Compound & Symmetry & Theory & Result \\
\hline
Gd3Y13O24 & P1 & r2SCAN, with HSE06's ε∞ & maximum zone-center phonon frequency with LO-TO splitting 623 1/cm \\
La6 O16 & #12 & r2SCAN+rVV10, with HSE06's ε∞ & maximum zone-center phonon frequency with LO-TO splitting 1182 1/cm; total hyperbolic bandwidth 389 1/cm \\
LiO2 (lithium superoxide) & #66 & r2SCAN, with HSE06's ε∞ & maximum zone-center phonon frequency with LO-TO splitting 1254 1/cm; dielectric factor 1/ε∞ − 1/ε0 in the Fröhlich coupling 0.279 \\
FeVO4 (ferric vanadate) & #63 & r2SCAN+U, with HSE06's ε∞ & maximum zone-center phonon frequency with LO-TO splitting 1014 1/cm; static birefringence 0.51 \\
Ba2 Mn1 O6 Ti1 & #225 & r2SCAN+U, with HSE06's ε∞ & maximum zone-center phonon frequency with LO-TO splitting 706 1/cm; largest principal refractive index 2.52 \\
Cu1 Mo2 O7 & #5 & r2SCAN, with HSE06's ε∞ & maximum zone-center phonon frequency with LO-TO splitting 996 1/cm; largest principal refractive index 2.33 \\
Cu1 Gd2 O6 Ti1 & #26 & r2SCAN+U, with HSE06's ε∞ & maximum zone-center phonon frequency with LO-TO splitting 753 1/cm; largest principal refractive index 2.10 \\
FeSbO4 (iron(III) antimonate) & #109 & r2SCAN+U, with HSE06's ε∞ & maximum zone-center phonon frequency with LO-TO splitting 773 1/cm \\
GdB3O6 (gadolinium metaborate) & #188 & r2SCAN, with HSE06's ε∞ & maximum zone-center phonon frequency with LO-TO splitting 1533 1/cm \\
Na3CaFe2(PO4)3 & Cmcm & r2SCAN+U, with HSE06's ε∞ & maximum zone-center phonon frequency with LO-TO splitting 1161 1/cm \\
LiGdTi2O6 & Cmc21 & r2SCAN, with HSE06's ε∞ & maximum zone-center phonon frequency with LO-TO splitting 897 1/cm \\
Ca1 Mo1 O3 & #62 & r2SCAN+U, with HSE06's ε∞ & maximum zone-center phonon frequency with LO-TO splitting 782 1/cm; largest principal refractive index 2.64 \\
Cu2 Mn1 O8 Ti2 & #5 & r2SCAN+U, with HSE06's ε∞ & maximum zone-center phonon frequency with LO-TO splitting 777 1/cm; static birefringence 1.89 \\
CuNb2O6 (copper niobate) & #14 & r2SCAN+U, with HSE06's ε∞ & maximum zone-center phonon frequency with LO-TO splitting 891 1/cm; static birefringence 1.21 \\
Gd2 Hf4 O11 & #8 & r2SCAN, with HSE06's ε∞ & maximum zone-center phonon frequency with LO-TO splitting 737 1/cm \\
S2 Se2 V1 W2 & #2 & r2SCAN+rVV10, with HSE06's ε∞ & maximum zone-center phonon frequency with LO-TO splitting 347 1/cm; largest principal refractive index 4.17 \\
Ni1 O5 Ti2 & #63 & r2SCAN+U, with HSE06's ε∞ & maximum zone-center phonon frequency with LO-TO splitting 889 1/cm; static birefringence 0.61 \\
Mn1 O5 Si1 Ti1 & #2 & r2SCAN+U, with HSE06's ε∞ & maximum zone-center phonon frequency with LO-TO splitting 1049 1/cm; static birefringence 6.86 \\
Al1 Fe1 O8 V2 & #2 & r2SCAN+U, with HSE06's ε∞ & maximum zone-center phonon frequency with LO-TO splitting 1062 1/cm; static birefringence 5.14 \\
Fe1 O8 Ta1 Ti2 & #65 & r2SCAN+U, with PBEsol+U's ε∞ & maximum zone-center phonon frequency with LO-TO splitting 843 1/cm; static birefringence 3.89 \\
LiNiO2 & Pmmn & r2SCAN+U, with HSE06's ε∞ & maximum zone-center phonon frequency with LO-TO splitting 727 1/cm \\
perovskite sodium manganese trifluoride & - & r2SCAN+U, with HSE06's ε∞ & maximum zone-center phonon frequency with LO-TO splitting 502 1/cm \\
Fe3 Li2 Na4 O16 P4 & #2 & r2SCAN+U, with HSE06's ε∞ & maximum zone-center phonon frequency with LO-TO splitting 1143 1/cm; dielectric factor 1/ε∞ − 1/ε0 in the Fröhlich coupling 0.296 \\
monoclinic MnSb2S4 & C2/m & r2SCAN+rVV10, with HSE06's ε∞ & maximum zone-center phonon frequency with LO-TO splitting 337 1/cm; largest principal refractive index 3.24 \\
Gd4 O20 Si1 W4 & #88 & r2SCAN, with HSE06's ε∞ & maximum zone-center phonon frequency with LO-TO splitting 959 1/cm; wavenumber span over which the real part of the dielectric function ε1 is negative, within 770 to 1250 cm⁻¹ 79 1/cm \\
Ca1 Fe2 K1 Na2 O12 P3 & #15 & r2SCAN+U, with HSE06's ε∞ & maximum zone-center phonon frequency with LO-TO splitting 1175 1/cm; dielectric factor 1/ε∞ − 1/ε0 in the Fröhlich coupling 0.266 \\
Fe3 K1 Nb1 O12 Ti3 & #146 & r2SCAN+U, with HSE06's ε∞ & maximum zone-center phonon frequency with LO-TO splitting 789 1/cm; largest principal refractive index 2.40 \\
Cu3 Ge1 Na6 O12 Ti2 & #12 & r2SCAN+U, with HSE06's ε∞ & maximum zone-center phonon frequency with LO-TO splitting 678 1/cm; static birefringence 2.81 \\
Be19CrO20 & P42/mmc & r2SCAN+U, with PBEsol+U's ε∞ & maximum zone-center phonon frequency with LO-TO splitting 1100 1/cm; wavenumber span over which the real part of the dielectric function ε1 is negative, within 770 to 1250 cm⁻¹ 264 1/cm \\
wolframite-type iron orthoniobate & - & r2SCAN+U, with HSE06's ε∞ & maximum zone-center phonon frequency with LO-TO splitting 847 1/cm; static birefringence 1.24 \\
CaMn(CO3)2 & P-3 & r2SCAN+U, with HSE06's ε∞ & maximum zone-center phonon frequency with LO-TO splitting 1572 1/cm; dielectric factor 1/ε∞ − 1/ε0 in the Fröhlich coupling 0.235 \\
Mg1 Ni1 O2 & #166 & r2SCAN+U, with HSE06's ε∞ & maximum zone-center phonon frequency with LO-TO splitting 674 1/cm \\